Calculated properties

Crystal	Space group	Case	Method	CBM depth below vacuum [eV]
ScBr3	R-3	freestanding sheet, 3-layer	rVV10	4.41